First-principles data

Crystal, Space group, System, Functional, Remark, Result
Ru7CoAl8, Cmmm, "neutral Co-on-Al antisite (next to 8 Ru), 32-atom cell, from the pure elements", HSE06, doubtful: it includes the strain energy of another functional's geometry, formation energy 0.90 eV
Ru-Ni-Cu-Al compound RuNi₂Cu₂Al₅, "Amm2, orthorhombic", -, PBEsol, -, B0 166 GPa
NiCu7, P2/m, -, r2SCAN, -, unit cell dimension a 4.343 Å; lattice constant b 2.529 Å; c lattice constant 8.351 Å
Zr-Nb-Mn compound ZrNbMn₂, "P4/mmm, tetragonal", "(110) face, film thickness 4.3 Å", r2SCAN, -, net magnetization 0.92 Bohr magnetons per atom
ordered Sn₀.₃₇₅Ge₀.₆₂₅S₀.₃₇₅Te₀.₆₂₅, "Pm, monoclinic", -, LDA, doubtful: it includes the strain energy of another functional's geometry, ΔHf -0.21 eV per atom
NaNiAsO4, R-3, "N substituting for O (3-fold site), 1 in 24", PBEsol, -, cell spin magnetic moment 11 μ_B; highest spin moment of any atom 1.561 μ_B
ordered CaMg₀.₅Zn₀.₅Bi₂, "C2, monoclinic", "point defect Au_Zn, sublattice concentration 1/4", HSE06, -, average DOS within approximately ±0.4 eV of the Fermi level 0.159 states/eV per atom
tantalum molybdenum selenide TaMoSe₄, "Pmma, orthorhombic", "isolated sheet, N = 4 layers", HISS, -, calculated E_gap 0.00 eV
Sc-Ru-Ni compound Sc₂RuNi, "Fm-3m, cubic", "point defect Ni_Ru[0], supercell of 32 atoms", SG4, -, average DOS within approximately ±0.4 eV of the Fermi level 0.506 states/eV per atom
niobium telluride Nb₂Te₃, "P2₁/m, monoclinic", "point defect v_Te[0] (5-fold site), supercell of 30 atoms", HSE12s, -, average DOS within approximately ±0.4 eV of the Fermi level 0.374 states/eV per atom
calcium aluminum nickel oxide Ca₄Al₅NiO₁₃, "P1, triclinic", distant pair, PBEsol, -, cell spin magnetic moment 6 μ_B; highest spin moment of any atom 1.827 μ_B
ordered InGa₀.₅Al₀.₅O₃, "P1, triclinic", "point defect Oᵢ[0], 30-atom supercell, elemental reference states", r2SCAN, -, formation energy 1.40 eV
Ta-Rh compound TaRh₂, "Pnma, orthorhombic", "(001) face, film thickness 16.5 Å", r2SCAN, -, average DOS within approximately ±0.2 eV of the Fermi level 0.494 states/eV per atom
Ag3TeSe3Br, R3m, "Bi substituting for Se, 1 in 12", PBEsol, -, cell spin magnetic moment 1 μ_B; highest spin moment of any atom 0.268 μ_B
Ti5IrGa2, I4/mmm, -, r2SCAN, -, ΔHf -0.55 eV per atom
wurtzite BeO, P63mc, "P substituting for O, 1 in 36", r2SCAN, -, "unit cell dimension a 2.716 Å; c lattice constant 4.425 Å; doped-site bond distance d_avg, averaged over the 4 nearest neighbours 1.971 Å; relative change in volume per atom 3.164 %"
ordered Y₂AgIn₀.₅Ga₀.₅, "R-3m, rhombohedral", "point defect Ga_Y[0] (14-fold site), 32-atom supercell, elemental reference states", LDA, doubtful: it includes the strain energy of another functional's geometry, formation energy 1.10 eV
Mg₂Hf₂CuAgZn₂, "P-4m2, tetragonal", -, LDA, doubtful, average DOS within approximately ±0.4 eV of the Fermi level 0.376 states/eV per atom
ordered In₀.₅Ga₀.₂₅Al₀.₂₅P, "P3m1, trigonal", "point defect Alᵢ[0], 32-atom supercell, elemental reference states", r2SCAN, -, formation energy 2.91 eV
magnesium lanthanum silicide Mg₆La₂Si₃, "P31m, trigonal", "point defect v_Si[0], supercell of 66 atoms", r2SCAN, -, average displacement of first-nearest-neighbor atoms away from the defect site -0.123 Å; max. displacement of host atoms 0.380 Å
Ru-Ir compound RuIr, "I4₁/amd, tetragonal", "(110) face, film thickness 9.4 Å", LDA, -, electron work function 4.85 eV
BaMg4Ge3, P4/mmm, "neutral Mg vacancy, 32-atom cell", r2SCAN+SOC, -, average DOS within approximately ±0.4 eV of the Fermi level 0.216 states/eV per atom
barium zinc titanium selenide BaZnTiSe₄, -, "slab model of the (100) surface, slab thickness of about 12 Å, surface indexed in the ordered cell", WC, -, electron affinity χ 4.13 eV
CrGe₂F₆, "P-1, triclinic", "isolated sheet, number of layers: 1", PBEsol+DMFT, -, max. long-lived d moment (PM state) 3.936 μ_B; max. instantaneous d moment 3.960 μ_B